First-principles data

With r²SCAN, we obtain for Mg4Ag (I4/mmm) an ε′(633 nm) of -32 and an imaginary relative permittivity (2nk) at 633 nm of 16.